DFT results

Al3P2As in P-3m1, #164 (+3% (0001) biaxial strain) was studied in MACE-MPA-0 (machine-learned potential), where its E(ε) − E(0) equals 14.42 meV atom⁻¹ and its average in-plane stress (tensile positive) equals 4.440 GPa.

ZrCaO3 in P3m1, #156 (+2% (0001) biaxial strain) was studied in GGA-PBE, where its E(ε) − E(0) equals 8.956 meV atom⁻¹ and its average in-plane stress (tensile positive) equals 5.455 GPa.

Within rev-vdW-DF2, MoSnO5 in P21/m, #11 (+0.8% (001) biaxial strain) is found to have an E(ε) − E(0) of 1.165 meV atom⁻¹ and an average in-plane stress (tensile positive) of 2.049 GPa.

Within PET-MAD-S 1.6 (machine-learned potential), ordered Zr0.75Hf0.25O2 in Pmm2, #25 (ε_[001] = +1%, uniaxial) is found to have an E(ε) − E(0) of 0.968 meV atom⁻¹ and a uniaxial stress (+ tensile, − compressive) of 2.747 GPa.

Within MACE-MPA-0 (machine-learned potential), MnRh6Co in P-6m2 (-3.6% uniaxial strain along [1-100]) is found to have an E(ε) − E(0) of 19.29 meV atom⁻¹ and a uniaxial stress (+ tensile, − compressive) of -12.80 GPa.

Within WC, anatase-type ZrO2 in I41/amd (+3% uniaxial strain along [001]) is found to have an E(ε) − E(0) of 5.002 meV atom⁻¹ and a uniaxial stress (+ tensile, − compressive) of 3.766 GPa.

Within MACE-MPA-0 (machine-learned potential), Ti5Ge3 in P63/mcm, #193 (+2% (0001) biaxial strain) is found to have an E(ε) − E(0) of 12.59 meV atom⁻¹ and an average in-plane stress (tensile positive) of 6.065 GPa.

Within GGA-PBE, a sheet of InTeI (uniaxially strained by +3% along a shortest lattice vector, transverse dimensions unchanged) is found to have an E(ε) − E(0) of 3.400 meV atom⁻¹ and a 2D uniaxial stress σ (positive in tension) of 0.635 N/m.

SnIn2NiO6 in P-6m2, #187 (+2.4% (0001) biaxial strain) was studied in PET-OMat-S (machine-learned potential), where its E(ε) − E(0) equals 11.30 meV atom⁻¹ and its average in-plane stress (tensile positive) equals 5.600 GPa.

ordered Na0.5Li0.5Te in P63/mmc, #194 (-1.5% (0001) biaxial strain) was studied in GGA-PBEsol, where its E(ε) − E(0) equals 2.396 meV atom⁻¹ and its average in-plane stress (tensile positive) equals -0.899 GPa.

SnZnF6 in Pm, #6 (-1% (100) biaxial strain) was studied in SevenNet-0+D3(BJ) (machine-learned potential), where its E(ε) − E(0) equals 0.804 meV atom⁻¹ and its average in-plane stress (tensile positive) equals -1.012 GPa.

Within SevenNet-0 (machine-learned potential), Sn2Ag3Li3 in Pmm2, #25 (-4.5% (001) biaxial strain) is found to have an E(ε) − E(0) of 14.42 meV atom⁻¹ and an average in-plane stress (tensile positive) of -2.910 GPa.

In5PAs4 in Cm (-3% biaxial strain in the (001) plane) was studied in GGA-PBEsol, where its E(ε) − E(0) equals 14.98 meV atom⁻¹ and its average in-plane stress (tensile positive) equals -2.953 GPa.

Within GGA-PBEsol, Nb4Ta2AsP5 in Imm2, #44 (+0.75% (001) biaxial strain) is found to have an E(ε) − E(0) of 1.935 meV atom⁻¹ and an average in-plane stress (tensile positive) of 2.723 GPa.

Within SevenNet-0 (machine-learned potential), cementite (Fe3C) (ε_[001] = +2%, uniaxial) is found to have an E(ε) − E(0) of 1.946 meV atom⁻¹ and a uniaxial stress (+ tensile, − compressive) of 3.319 GPa.

MgLi7 in P-6m2, #187 (+0.8% (0001) biaxial strain) was studied in r2SCAN meta-GGA (remark: doubtful: the k-mesh, or the interpolation on it, may be too coarse), where its E(ε) − E(0) equals 0.378 meV atom⁻¹ and its average in-plane stress (tensile positive) equals 0.278 GPa.